First-principles data

With an independent-particle absorption spectrum (r²SCAN, shifted to HSE06's gap), we obtain for potassium arsenide in P6$_3$/mmc an independent-particle electronic dielectric constant of 6.55, a variation of the optical absorption onset with polarisation of 0.13 eV and a calculated absorption onset relative to the band gap of 0.13 eV.
Calculations on AlBaLi$_4$ in Cmcm with DFT-r2SCAN yield a density of 1.97 g cm⁻³, a decomposition energy ΔE$_d$ (compound minus competing phases) of 85 meV/atom and an E$_{coh}$ of 1.99 eV/atom.
With DFT-r2SCAN, we obtain for TlNaO$_2$ in R$\bar{3}$m a calculated smallest valence-to-conduction band separation at the same k-point of 1.15 eV.
As measured, CaCO3 (R-3c) has a density of 2.7 g/cm³ (calcite (Iceland spar), 290 K) and a cohesive energy of 2849.3 kJ/mol (298 K, enthalpy of atomisation at 298.15 K). With DFT-r2SCAN, we obtain for calcite calcium carbonate in R$\bar{3}$c a density of 2.71 g cm⁻³, a decomposition energy ΔE$_d$ (compound minus competing phases) of -223 meV/atom and an E$_{coh}$ of 6.08 eV/atom.
With r²SCAN+rVV10, we obtain for HgMgPO$_4$ in C2/c a formation energy per atom of -2.3 eV/atom.
With r²SCAN+rVV10, we obtain for anti-K2NiF4-type K$_4$OBr$_2$ a mean sound velocity (Debye average) of 2.11 km s⁻¹, a maximum speed of sound in any direction of 4.12 km s⁻¹, a minimum acoustic velocity v$_{min}$ over all propagation directions of 1.47 km s⁻¹, a characteristic acoustic impedance of the polycrystalline material of 9.2 MRayl and a Cahill minimum thermal conductivity κ$_{min}$ at room temperature of 0.41 W m-1 K-1.
Calculations on BaAl3Si in I4mm with r²SCAN, from the optical spectrum yield a Drude plasma energy ħω_p of 4.29 eV.
With optB86b-vdW, we obtain for AsTe$_3$ in R$\bar{3}$m a calculated smallest valence-to-conduction band separation at the same k-point of 0.05 eV.
Calculations on strontium magnesium tungstate in I4/m with r²SCAN, of the electrons alone, at long wavelengths yield an optical index n of 2.012 and a birefringence of 0.011.
Calculations on Cu$_2$TlS$_2$ in I4/mmm with DFT-r2SCAN yield a lowest plasma energy ħω_p over all polarisations of 1.93 eV, a flat-surface solar absorptance of 64 % and an intermediate-to-maximum principal plasma frequency ratio of 1.
With DFT-HSE06, we obtain for bismuth selenochloride in Pnma a calculated E$_g$ of 2.0 eV.
With DFT-r2SCAN, we obtain for KAgTe2 in P4/mbm a formation energy per atom of -0.5 eV/atom.